{"formula": "Hf0.5Zr0.5O2 in the polar orthorhombic Pca2_1 structure with Gd replacing 6.25% and Ce replacing 3.12% of the cations, charge-balanced by vacancies on 1.56% of the O sites", "case": "stress-free, one Zr15Hf14Gd2CeO63 SQS, monodomain, 1 = long axis, 3 = polarization direction with fluorite as the nonpolar reference", "xc": "LDA", "remark": "not checked against measurements", "elastic stiffness coefficient c11 (Voigt notation) [GPa]": 384, "elastic stiffness coefficient c22 (Voigt notation) [GPa]": 386, "elastic stiffness coefficient c33 (Voigt notation) [GPa]": 379, "elastic stiffness coefficient c23 (Voigt notation) [GPa]": 135, "elastic stiffness coefficient c13 (Voigt notation) [GPa]": 136, "elastic stiffness coefficient c12 (Voigt notation) [GPa]": 164}
{"formula": "Ce-doped polar orthorhombic HfO2 (Pca2₁) with Ce on 6.25% of cation sites", "case": "(001) thin film under -1% epitaxial strain, equal biaxial, one Hf30Ce2O64 SQS supercell, single-domain, Cartesian 1 along the longest lattice vector of the polar cell, 3 along +P with fluorite as the zero of polarization", "xc": "r2SCAN", "remark": "not checked against measurements", "elastic stiffness coefficient c11 (Voigt notation) [GPa]": 415, "elastic stiffness coefficient c22 (Voigt notation) [GPa]": 414, "elastic stiffness coefficient c33 (Voigt notation) [GPa]": 417, "elastic stiffness coefficient c23 (Voigt notation) [GPa]": 146, "elastic stiffness coefficient c13 (Voigt notation) [GPa]": 129, "elastic stiffness coefficient c12 (Voigt notation) [GPa]": 173}
{"formula": "wurtzite AlN with B on 4.17% of the cation sites", "case": "(0001) film at +1% biaxial strain, one quasi-random Al46B2N48 cell, single domain", "xc": "r2SCAN+rVV10", "remark": "not checked against measurements", "elastic stiffness coefficient c11 (Voigt notation) [GPa]": 395, "elastic stiffness coefficient c12 (Voigt notation) [GPa]": 127, "elastic stiffness coefficient c13 (Voigt notation) [GPa]": 109, "elastic stiffness coefficient c33 (Voigt notation) [GPa]": 363, "elastic stiffness coefficient c44 (Voigt notation) [GPa]": 128}
{"formula": "wurtzite-type ZnO containing 2.08 at.% substitutional selenium on an anion basis", "case": "relaxed lattice, Zn48O47Se simulation cell, single ferroelectric domain", "xc": "LDA", "remark": "not checked against measurements", "elastic stiffness coefficient c11 (Voigt notation) [GPa]": 216, "elastic stiffness coefficient c12 (Voigt notation) [GPa]": 135, "elastic stiffness coefficient c13 (Voigt notation) [GPa]": 120, "elastic stiffness coefficient c33 (Voigt notation) [GPa]": 234, "elastic stiffness coefficient c44 (Voigt notation) [GPa]": 37}
{"formula": "ZnO in the wurtzite structure", "case": "stress-free, single domain", "xc": "r2SCAN+rVV10", "elastic stiffness coefficient c11 (Voigt notation) [GPa]": 211, "elastic stiffness coefficient c12 (Voigt notation) [GPa]": 134, "elastic stiffness coefficient c13 (Voigt notation) [GPa]": 119, "elastic stiffness coefficient c33 (Voigt notation) [GPa]": 223, "elastic stiffness coefficient c44 (Voigt notation) [GPa]": 36}
{"formula": "hexagonal wurtzite Al0.67Sc0.33N having Be on 6.25% of its cation sites and compensating vacancies on 2.08% of its N sites", "case": "stress-free, Al29Sc16Be3N47 SQS supercell, one configuration, monodomain", "xc": "HSE06", "remark": "not checked against measurements", "elastic stiffness coefficient c11 (Voigt notation) [GPa]": 286, "elastic stiffness coefficient c12 (Voigt notation) [GPa]": 133, "elastic stiffness coefficient c13 (Voigt notation) [GPa]": 122, "elastic stiffness coefficient c33 (Voigt notation) [GPa]": 201, "elastic stiffness coefficient c44 (Voigt notation) [GPa]": 92}
{"formula": "wurtzite-structure AlN with 6.25% cation-site occupancy by hafnium and 2.08% charge-compensating metal-site vacancies", "case": "(0001) film, +3% biaxial strain, one Al44Hf3N48 SQS, single-domain", "xc": "LDA", "remark": "not checked against measurements", "elastic stiffness coefficient c11 (Voigt notation) [GPa]": 317, "elastic stiffness coefficient c12 (Voigt notation) [GPa]": 108, "elastic stiffness coefficient c13 (Voigt notation) [GPa]": 113, "elastic stiffness coefficient c33 (Voigt notation) [GPa]": 208, "elastic stiffness coefficient c44 (Voigt notation) [GPa]": 119}
{"formula": "wurtzite ZnO with Mg on 66.7% of the cation sites", "case": "(0001) film at -3% biaxial strain, one quasi-random Mg32Zn16O48 cell, single domain", "xc": "PBEsol", "remark": "not checked against measurements", "elastic stiffness coefficient c11 (Voigt notation) [GPa]": 207, "elastic stiffness coefficient c12 (Voigt notation) [GPa]": 121, "elastic stiffness coefficient c13 (Voigt notation) [GPa]": 101, "elastic stiffness coefficient c33 (Voigt notation) [GPa]": 227, "elastic stiffness coefficient c44 (Voigt notation) [GPa]": 36}
{"formula": "polar orthorhombic (Pca21) Hf0.75Zr0.25O2 with uncompensated vacancies on 1.56% of the O sites", "case": "stress-free, one quasi-random Hf24Zr8O63 cell, single domain, axis 1 the long one and 3 along the polarization as counted from fluorite", "xc": "r2SCAN", "remark": "not checked against measurements", "elastic stiffness coefficient c11 (Voigt notation) [GPa]": 377, "elastic stiffness coefficient c22 (Voigt notation) [GPa]": 402, "elastic stiffness coefficient c33 (Voigt notation) [GPa]": 387, "elastic stiffness coefficient c23 (Voigt notation) [GPa]": 128, "elastic stiffness coefficient c13 (Voigt notation) [GPa]": 109, "elastic stiffness coefficient c12 (Voigt notation) [GPa]": 146}
{"formula": "polar orthorhombic Hf0.5Zr0.5O2 doped with 6.25% Y (cation-site basis) with both compensating (1.56%) and uncompensated (3.12%) vacancies on the O sites", "case": "stress-free, one Hf15Zr15Y2O61 SQS, monodomain, 1 = long axis, 3 = polarization direction with fluorite as the nonpolar reference", "xc": "r2SCAN", "remark": "not checked against measurements", "elastic stiffness coefficient c11 (Voigt notation) [GPa]": 338, "elastic stiffness coefficient c22 (Voigt notation) [GPa]": 371, "elastic stiffness coefficient c33 (Voigt notation) [GPa]": 362, "elastic stiffness coefficient c23 (Voigt notation) [GPa]": 124, "elastic stiffness coefficient c13 (Voigt notation) [GPa]": 106, "elastic stiffness coefficient c12 (Voigt notation) [GPa]": 136}
{"formula": "wurtzite Al0.67Sc0.33N alloyed with Ca at 4.17% of the metal sites and O at 4.17% of the non-metal sites", "case": "stress-free, Al30Sc16Ca2N46O2 SQS supercell, one configuration, monodomain", "xc": "LDA", "remark": "not checked against measurements", "elastic stiffness coefficient c11 (Voigt notation) [GPa]": 295, "elastic stiffness coefficient c12 (Voigt notation) [GPa]": 164, "elastic stiffness coefficient c13 (Voigt notation) [GPa]": 138, "elastic stiffness coefficient c33 (Voigt notation) [GPa]": 164, "elastic stiffness coefficient c44 (Voigt notation) [GPa]": 104}
{"formula": "ZnO (wurtzite), Mg content 50% of cation sites", "case": "stress-free, Zn24Mg24O48 SQS supercell, one configuration, monodomain", "xc": "PBEsol", "remark": "not checked against measurements", "elastic stiffness coefficient c11 (Voigt notation) [GPa]": 195, "elastic stiffness coefficient c12 (Voigt notation) [GPa]": 111, "elastic stiffness coefficient c13 (Voigt notation) [GPa]": 100, "elastic stiffness coefficient c33 (Voigt notation) [GPa]": 174, "elastic stiffness coefficient c44 (Voigt notation) [GPa]": 44}
{"formula": "polar orthorhombic (Pca21) Hf0.5Zr0.5O2 with Sn on 12.5% of the cation sites", "case": "stress-free, one quasi-random Hf14Zr14Sn4O64 cell, single domain, axis 1 the long one and 3 along the polarization as counted from fluorite", "xc": "LDA", "remark": "not checked against measurements", "elastic stiffness coefficient c11 (Voigt notation) [GPa]": 364, "elastic stiffness coefficient c22 (Voigt notation) [GPa]": 395, "elastic stiffness coefficient c33 (Voigt notation) [GPa]": 376, "elastic stiffness coefficient c23 (Voigt notation) [GPa]": 128, "elastic stiffness coefficient c13 (Voigt notation) [GPa]": 103, "elastic stiffness coefficient c12 (Voigt notation) [GPa]": 148}
{"formula": "ZrO2 in the polar orthorhombic Pca2_1 structure with Al replacing 3.12% and Gd replacing 3.12% of the cations, charge-balanced by vacancies on 1.56% of the O sites", "case": "stress-free, one Zr30AlGdO63 SQS, monodomain, 1 = long axis, 3 = polarization direction with fluorite as the nonpolar reference", "xc": "HSE06", "remark": "not checked against measurements", "elastic stiffness coefficient c11 (Voigt notation) [GPa]": 302, "elastic stiffness coefficient c22 (Voigt notation) [GPa]": 386, "elastic stiffness coefficient c33 (Voigt notation) [GPa]": 386, "elastic stiffness coefficient c23 (Voigt notation) [GPa]": 129, "elastic stiffness coefficient c13 (Voigt notation) [GPa]": 89, "elastic stiffness coefficient c12 (Voigt notation) [GPa]": 120}
{"formula": "wurtzite-structure Zn0.67Mg0.33O with 12.5% cation-site occupancy by aluminum and 6.25% charge-compensating metal-site vacancies", "case": "stress-free, Zn23Mg16Al6O48 SQS supercell, one configuration, monodomain", "xc": "r2SCAN+rVV10", "remark": "not checked against measurements", "elastic stiffness coefficient c11 (Voigt notation) [GPa]": 191, "elastic stiffness coefficient c12 (Voigt notation) [GPa]": 109, "elastic stiffness coefficient c13 (Voigt notation) [GPa]": 93, "elastic stiffness coefficient c33 (Voigt notation) [GPa]": 155, "elastic stiffness coefficient c44 (Voigt notation) [GPa]": 43}
{"formula": "Al0.67Sc0.33N (wurtzite), B content 8.33% of cation sites", "case": "(0001) film, +1% biaxial strain, one Al28Sc16B4N48 SQS, single-domain", "xc": "LDA", "remark": "not checked against measurements", "elastic stiffness coefficient c11 (Voigt notation) [GPa]": 295, "elastic stiffness coefficient c12 (Voigt notation) [GPa]": 154, "elastic stiffness coefficient c13 (Voigt notation) [GPa]": 131, "elastic stiffness coefficient c33 (Voigt notation) [GPa]": 160, "elastic stiffness coefficient c44 (Voigt notation) [GPa]": 106}